Calculated properties

r2SCAN meta-GGA run on Li2Ba3Fe4As6 (Fmmm), wavelength: 5000, thickness: 10 finished: reflectance at 5000 nm = 33 %, plasmonic quality −ε1/ε2 at 5000 nm = 0.00, lightness L* = 69, redness a* = 2, yellowness b* = -1, chroma C* = 2